With HSE06 on r²SCAN geometries, we obtain for a Zn atom (neighbours O at 1.84, 1.90 and 1.98 Å; nearest metal Ga at 2.68 Å; 2.21 Å from the defect) at an O vacancy (charge +1; the missing O was bonded to 2 Ga and 2 Zn; nearest metals Ga at 1.8 Å, Zn at 2.2 Å, Zn at 2.4 Å, Ga at 3.0 Å and Zn at 3.1 Å) in amorphous In-Ga-Zn oxide (In:Ga:Zn = 1:3:6) (remark: a learned potential made the glass; it may ionize in a larger cell; this form is never the stable one in HSE06) a l = 0 component of the spin population in the atom's PAW augmentation sphere of 0.006 electrons, a spin-up minus spin-down p occupancy of the atom's PAW sphere of 0.016 electrons and a spin-up minus spin-down d occupation in the atom's PAW sphere of 0.012 electrons.

With r²SCAN, we obtain for an In atom (neighbours O at 2.06, 2.10, 2.12, 2.14 and 2.21 Å; nearest metal Ga at 3.08 Å; 5.08 Å from the defect) at an O vacancy (charge +1; the missing O was bonded to 1 In, 1 Ga and 2 Zn; nearest metals Ga at 1.7 Å, In at 2.4 Å, Zn at 2.4 Å, Zn at 2.9 Å and Zn at 3.4 Å) in InGaZnO4 (amorphous, quench rate = 270 K/ps) (remark: a learned potential made the glass; the structure isn't a minimum in HSE06; this form is never the stable one in HSE06) a l = 0 component of the spin population in the atom's PAW augmentation sphere of 0.002 electrons, a spin-up minus spin-down p occupancy of the atom's PAW sphere of 0.001 electrons and a spin-up minus spin-down d occupation in the atom's PAW sphere of 0.001 electrons.

Calculations on an In atom (neighbours O at 2.07, 2.09, 2.10, 2.19, 2.27 and 2.52 Å; nearest metal Zn at 3.03 Å; 4.99 Å from the defect) at an O vacancy (charge +1; the missing O was bonded to 1 In, 1 Ga and 2 Zn; nearest metals Ga at 1.7 Å, Zn at 2.3 Å, In at 2.4 Å, Zn at 2.5 Å and Zn at 3.3 Å) in a-In–Ga–Zn–O with cation ratio In:Ga:Zn = 4:1:1 with HSE06 on r²SCAN geometries (remark: a learned potential made the glass; it may ionize in a larger cell; this form is never the stable one in HSE06) yield a l = 0 component of the spin population in the atom's PAW augmentation sphere of 0.005 electrons, a spin-up minus spin-down p occupancy of the atom's PAW sphere of 0.003 electrons and a spin-up minus spin-down d occupation in the atom's PAW sphere of 0.001 electrons.

Calculations on an In atom (neighbours O at 2.06, 2.11, 2.19 and 2.19 Å; nearest metal Zn at 2.68 Å; 2.32 Å from the defect) with the most spin in its sphere at an O vacancy (charge +1; the missing O was bonded to 2 In and 2 Zn; nearest metals Zn at 2.0 Å, In at 2.3 Å, Zn at 2.5 Å, In at 2.9 Å and Zn at 3.3 Å) in amorphous In-Zn-O with In:Zn = 1:5 with LAK on r²SCAN geometries (remark: a learned potential made the glass; it may ionize in a larger cell; this form is never the stable one in HSE06) yield a l = 0 component of the spin population in the atom's PAW augmentation sphere of 0.068 electrons, a spin-up minus spin-down p occupancy of the atom's PAW sphere of 0.035 electrons and a spin-up minus spin-down d occupation in the atom's PAW sphere of 0.009 electrons.

Calculations on an In atom (neighbours O at 2.11, 2.14 and 2.37 Å; nearest metal In at 3.15 Å; 2.69 Å from the defect) with the most spin in its sphere at an O vacancy holding one H (charge 0; as H on metal; the missing O was bonded to 2 In and 1 Ga; nearest metals Ga at 1.6 Å, In at 2.2 Å, In at 2.7 Å, Ga at 3.1 Å and Ga at 3.4 Å) in amorphous In-Ga-O with In:Ga = 1:2 with HSE06 on r²SCAN geometries (remark: a learned potential made the glass; this form is never the stable one in HSE06) yield a l = 0 component of the spin population in the atom's PAW augmentation sphere of 0.309 electrons, a spin-up minus spin-down p occupancy of the atom's PAW sphere of 0.048 electrons and a spin-up minus spin-down d occupation in the atom's PAW sphere of -0.001 electrons.

Calculations on a Ga atom (neighbours O at 1.84, 1.85, 1.86 and 2.03 Å; nearest metal Ga at 2.82 Å; 1.96 Å from the defect) at an O vacancy holding one H (charge 0; as H on metal; the missing O was bonded to 2 In, 1 Ga and 1 Zn; nearest metals Zn at 1.9 Å, Ga at 2.0 Å, In at 2.1 Å, In at 2.2 Å and Ga at 3.7 Å) in a-In–Ga–Zn–O with cation ratio In:Ga:Zn = 3:1:2 with HSE06 on r²SCAN geometries (remark: a learned potential made the glass; it may ionize in a larger cell; this form is never the stable one in HSE06) yield a l = 0 component of the spin population in the atom's PAW augmentation sphere of 0.006 electrons, a spin-up minus spin-down p occupancy of the atom's PAW sphere of 0.010 electrons and a spin-up minus spin-down d occupation in the atom's PAW sphere of 0.008 electrons.

With r²SCAN, we obtain for an H atom (neighbours Zn at 1.74 Å (which has 4 O), Zn at 1.83 Å (4 O), Zn at 1.87 Å (4 O); nearest O at 2.28 and 2.35 Å) at interstitial H (charge 0; as H on metal; nearest metals Zn at 1.7 Å, Zn at 1.8 Å, Zn at 1.9 Å, Zn at 2.8 Å and Zn at 3.5 Å) in amorphous Ga-Zn-O with Ga:Zn = 1:2 (remark: a learned potential made the glass; the structure isn't a minimum in HSE06; this form is never the stable one in HSE06) a l = 0 component of the spin population in the atom's PAW augmentation sphere of 0.148 electrons.

Calculations on an O atom (neighbours In at 2.10 Å (which has 4 O), In at 2.20 Å (6 O), In at 2.21 Å (5 O), In at 2.29 Å (6 O); 3.2 Å from the defect) at an O vacancy (charge +1; the missing O was bonded to 3 In; nearest metals In at 1.9 Å, In at 2.1 Å, In at 2.2 Å, Zn at 3.5 Å and Zn at 3.6 Å) in amorphous In-Zn-O with In:Zn = 2:1 with r²SCAN (remark: a learned potential made the glass; the structure isn't a minimum in HSE06; it may ionize in a larger cell; this form is never the stable one in HSE06) yield a l = 0 component of the spin population in the atom's PAW augmentation sphere of 0.005 electrons and a spin-up minus spin-down p occupancy of the atom's PAW sphere of 0.047 electrons.

With r²SCAN, we obtain for a Ga atom (neighbours O at 1.83, 1.84, 1.85 and 1.86 Å; nearest metal Ga at 3.01 Å; 6.86 Å from the defect) at an O vacancy holding one H (charge 0; as H on metal; the missing O was bonded to 1 In and 2 Ga; nearest metals Ga at 1.8 Å, In at 2.1 Å, Ga at 2.7 Å, Ga at 3.5 Å and Ga at 3.6 Å) in amorphous In-Ga oxide (In:Ga = 1:5) (remark: a learned potential made the glass; it may ionize in a larger cell; this form is never the stable one in HSE06) a l = 0 component of the spin population in the atom's PAW augmentation sphere of 0.013 electrons, a spin-up minus spin-down p occupancy of the atom's PAW sphere of 0.005 electrons and a spin-up minus spin-down d occupation in the atom's PAW sphere of 0.000 electrons.

Calculations on an O atom (neighbours In at 2.07 Å (which has 3 O), Zn at 2.08 Å (4 O), Zn at 2.12 Å (4 O), In at 2.22 Å (6 O); 3.11 Å from the defect) at an O vacancy (charge +1; the missing O was bonded to 1 In and 3 Zn; nearest metals In at 1.6 Å, Zn at 2.0 Å, Zn at 2.2 Å, Zn at 2.6 Å and Zn at 3.0 Å) in a-In–Ga–Zn–O with cation ratio In:Ga:Zn = 5:1:6 with LAK on r²SCAN geometries (remark: a learned potential made the glass; this form is never the stable one in HSE06) yield a l = 0 component of the spin population in the atom's PAW augmentation sphere of 0.006 electrons and a spin-up minus spin-down p occupancy of the atom's PAW sphere of 0.085 electrons.

Calculations on an H atom (neighbours In at 1.79 Å (which has 4 O), In at 2.29 Å (3 O); nearest O at 2.71 and 2.71 Å) at an O vacancy holding one H (charge 0; as H on metal; the missing O was bonded to 4 In; nearest metals In at 2.1 Å, In at 2.1 Å, In at 2.6 Å, In at 2.6 Å and In at 2.9 Å) in a-In–Ga–Zn–O with cation ratio In:Ga:Zn = 3:1:1 with HSE06 on r²SCAN geometries (remark: a learned potential made the glass; it may ionize in a larger cell; this form is never the stable one in HSE06) yield a l = 0 component of the spin population in the atom's PAW augmentation sphere of 0.006 electrons.

Calculations on a Ga atom (neighbours O at 1.86, 1.97 and 1.99 Å; nearest metal Zn at 3.16 Å; 1.67 Å from the defect) with the most spin in its sphere at an O vacancy (charge +1; the missing O was bonded to 3 Ga; nearest metals Ga at 1.7 Å, Ga at 2.7 Å, Ga at 3.2 Å, Zn at 3.3 Å and Zn at 3.4 Å) in a-In–Ga–Zn–O with cation ratio In:Ga:Zn = 1:2:1 with r²SCAN (remark: a learned potential made the glass; this form is never the stable one in HSE06) yield a l = 0 component of the spin population in the atom's PAW augmentation sphere of 0.193 electrons, a spin-up minus spin-down p occupancy of the atom's PAW sphere of 0.113 electrons and a spin-up minus spin-down d occupation in the atom's PAW sphere of 0.001 electrons.

With LAK on r²SCAN geometries, we obtain for an H atom (neighbours Zn at 1.74 Å (which has 3 O), Ga at 1.76 Å (4 O); nearest O at 2.54 and 2.63 Å) at an O vacancy holding one H (charge 0; as H on metal; the missing O was bonded to 1 In, 1 Ga and 1 Zn; nearest metals Ga at 1.9 Å, In at 2.0 Å, Zn at 2.3 Å, In at 2.8 Å and Ga at 3.0 Å) in a-In–Ga–Zn–O with cation ratio In:Ga:Zn = 3:2:1 (remark: a learned potential made the glass; it may ionize in a larger cell; this form is never the stable one in HSE06) a l = 0 component of the spin population in the atom's PAW augmentation sphere of 0.011 electrons.

With HSE06 on r²SCAN geometries, we obtain for an In atom (neighbours O at 2.04, 2.05, 2.09 and 2.24 Å; nearest metal Zn at 2.98 Å; 2.43 Å from the defect) at an O vacancy (charge +1; the missing O was bonded to 4 In; nearest metals In at 2.2 Å, In at 2.3 Å, In at 2.4 Å and In at 2.7 Å) in a-In–Ga–Zn–O with cation ratio In:Ga:Zn = 10:1:1 (remark: a learned potential made the glass; it may ionize in a larger cell; this form is never the stable one in HSE06) a l = 0 component of the spin population in the atom's PAW augmentation sphere of 0.010 electrons, a spin-up minus spin-down p occupancy of the atom's PAW sphere of 0.000 electrons and a spin-up minus spin-down d occupation in the atom's PAW sphere of 0.000 electrons.

With HSE06 on r²SCAN geometries, we obtain for a Ga atom (neighbours O at 1.89, 1.90, 1.92, 2.04 and 2.07 Å; nearest metal Ga at 2.93 Å; 4.33 Å from the defect) at an O vacancy (charge +1; the missing O was bonded to 3 Ga; nearest metals Ga at 1.8 Å, Ga at 2.0 Å, Ga at 2.3 Å, Ga at 3.2 Å and Ga at 3.7 Å) in amorphous Ga-Zn oxide (Ga:Zn = 5:1) (remark: a learned potential made the glass; this form is never the stable one in HSE06) a l = 0 component of the spin population in the atom's PAW augmentation sphere of 0.003 electrons, a spin-up minus spin-down p occupancy of the atom's PAW sphere of 0.003 electrons and a spin-up minus spin-down d occupation in the atom's PAW sphere of 0.001 electrons.

Calculations on an O atom (neighbours Ga at 1.83 Å (which has 3 O), Zn at 1.88 Å (5 O), In at 2.25 Å (6 O); 2.89 Å from the defect) at an O vacancy (charge +1; the missing O was bonded to 2 Ga and 1 Zn; nearest metals Ga at 1.7 Å, Ga at 1.7 Å, Zn at 2.6 Å, Ga at 3.3 Å and Zn at 3.5 Å) in a-In–Ga–Zn–O with cation ratio In:Ga:Zn = 1:3:2 with HSE06 on r²SCAN geometries (remark: a learned potential made the glass; this form is never the stable one in HSE06) yield a l = 0 component of the spin population in the atom's PAW augmentation sphere of 0.004 electrons and a spin-up minus spin-down p occupancy of the atom's PAW sphere of 0.045 electrons.

Calculations on an In atom (neighbours O at 2.05, 2.14, 2.17, 2.23 and 2.42 Å; H at 2.12 Å; nearest metal Zn at 3.03 Å; 2.12 Å from the defect) at an O vacancy holding two H (charge +1; as two H on metals; the missing O was bonded to 2 In and 1 Zn; nearest metals Zn at 1.8 Å, In at 2.1 Å, In at 2.2 Å, In at 3.2 Å and In at 3.4 Å) in amorphous In-Zn oxide (In:Zn = 1:1) with r²SCAN (remark: a learned potential made the glass; the structure isn't a minimum in HSE06; this form is never the stable one in HSE06) yield a l = 0 component of the spin population in the atom's PAW augmentation sphere of -0.002 electrons, a spin-up minus spin-down p occupancy of the atom's PAW sphere of -0.001 electrons and a spin-up minus spin-down d occupation in the atom's PAW sphere of 0.003 electrons.

With HSE06 on r²SCAN geometries, we obtain for an In atom (neighbours O at 2.06, 2.06, 2.08, 2.17 and 2.29 Å; nearest metal Zn at 3.28 Å; 4.36 Å from the defect) at an O vacancy (charge +1; the missing O was bonded to 2 In and 2 Zn; nearest metals Zn at 2.0 Å, In at 2.0 Å, In at 2.4 Å, Zn at 2.8 Å and In at 3.4 Å) in amorphous In-Ga-Zn oxide (In:Ga:Zn = 2:1:3) (remark: a learned potential made the glass; it may ionize in a larger cell; this form is never the stable one in HSE06) a l = 0 component of the spin population in the atom's PAW augmentation sphere of 0.003 electrons, a spin-up minus spin-down p occupancy of the atom's PAW sphere of 0.000 electrons and a spin-up minus spin-down d occupation in the atom's PAW sphere of 0.000 electrons.

With LAK on r²SCAN geometries, we obtain for an In atom (neighbours O at 2.09, 2.12, 2.14, 2.21 and 2.42 Å; nearest metal In at 3.07 Å; 4.55 Å from the defect) at an O vacancy (charge +1; the missing O was bonded to 4 In; nearest metals In at 2.2 Å, In at 2.3 Å, In at 2.4 Å, In at 2.5 Å and In at 3.2 Å) in a-In–Ga–Zn–O with cation ratio In:Ga:Zn = 4:2:3 (remark: a learned potential made the glass; it may ionize in a larger cell; this form is never the stable one in HSE06) a l = 0 component of the spin population in the atom's PAW augmentation sphere of 0.011 electrons, a spin-up minus spin-down p occupancy of the atom's PAW sphere of 0.003 electrons and a spin-up minus spin-down d occupation in the atom's PAW sphere of 0.000 electrons.

Calculations on a Ga atom (neighbours O at 1.88, 1.89, 1.95, 1.98 and 2.04 Å; nearest metal Ga at 2.84 Å; 3.56 Å from the defect) at an O vacancy (charge +1; the missing O was bonded to 3 Ga; nearest metals Ga at 1.8 Å, Ga at 1.8 Å, Ga at 1.9 Å, Ga at 3.4 Å and Ga at 3.5 Å) in amorphous Ga2O3 with r²SCAN (remark: a learned potential made the glass; this form is never the stable one in HSE06) yield a l = 0 component of the spin population in the atom's PAW augmentation sphere of 0.002 electrons, a spin-up minus spin-down p occupancy of the atom's PAW sphere of 0.002 electrons and a spin-up minus spin-down d occupation in the atom's PAW sphere of 0.001 electrons.

Calculations on an In atom (neighbours O at 2.07, 2.15, 2.16 and 2.44 Å; nearest metal Ga at 3.32 Å; 2.15 Å from the defect) with the most spin in its sphere at an O vacancy (charge +1; the missing O was bonded to 2 In and 1 Ga; nearest metals In at 2.1 Å, In at 2.3 Å, Ga at 3.3 Å, In at 3.4 Å and In at 3.6 Å) in amorphous In-Ga-O with In:Ga = 1:1 with LAK on r²SCAN geometries (remark: a learned potential made the glass; it may ionize in a larger cell; this form is never the stable one in HSE06) yield a l = 0 component of the spin population in the atom's PAW augmentation sphere of 0.159 electrons, a spin-up minus spin-down p occupancy of the atom's PAW sphere of 0.067 electrons and a spin-up minus spin-down d occupation in the atom's PAW sphere of -0.006 electrons.

With HSE06 on r²SCAN geometries, we obtain for a Zn atom (neighbours O at 1.96, 1.98, 2.03 and 2.03 Å; nearest metal Zn at 3.08 Å; 2.02 Å from the defect) at an O vacancy (charge +1; the missing O was bonded to 2 Ga and 1 Zn; nearest metals Ga at 1.5 Å, Ga at 1.8 Å, Zn at 2.0 Å, In at 3.2 Å and Zn at 3.2 Å) in a-In–Ga–Zn–O with cation ratio In:Ga:Zn = 1:1:2 (remark: a learned potential made the glass; the structure isn't a minimum in HSE06; this form is never the stable one in HSE06) a l = 0 component of the spin population in the atom's PAW augmentation sphere of -0.003 electrons, a spin-up minus spin-down p occupancy of the atom's PAW sphere of -0.001 electrons and a spin-up minus spin-down d occupation in the atom's PAW sphere of 0.009 electrons.

With LAK on r²SCAN geometries, we obtain for a Ga atom (neighbours O at 1.83, 1.86, 1.88 and 1.92 Å; nearest metal Ga at 2.75 Å; 1.89 Å from the defect) at an O vacancy (charge +1; the missing O was bonded to 2 Ga and 1 Zn; nearest metals Ga at 1.7 Å, Ga at 1.9 Å, Zn at 2.6 Å, Zn at 2.8 Å and Ga at 3.3 Å) in amorphous Ga-Zn-O with Ga:Zn = 1:1 (remark: a learned potential made the glass; it may ionize in a larger cell; this form is never the stable one in HSE06) a l = 0 component of the spin population in the atom's PAW augmentation sphere of 0.010 electrons, a spin-up minus spin-down p occupancy of the atom's PAW sphere of 0.007 electrons and a spin-up minus spin-down d occupation in the atom's PAW sphere of 0.006 electrons.

With HSE06 on r²SCAN geometries, we obtain for an O atom (neighbours In at 2.11 Å (which has 5 O), In at 2.19 Å (6 O), In at 2.31 Å (6 O), In at 2.37 Å (4 O); 3.1 Å from the defect) at an O vacancy (charge +1; the missing O was bonded to 4 In; nearest metals In at 2.0 Å, In at 2.3 Å, In at 2.4 Å, In at 2.8 Å and In at 4.0 Å) in a-In2O3 (remark: a learned potential made the glass; it may ionize in a larger cell; this form is never the stable one in HSE06) a l = 0 component of the spin population in the atom's PAW augmentation sphere of 0.009 electrons and a spin-up minus spin-down p occupancy of the atom's PAW sphere of 0.081 electrons.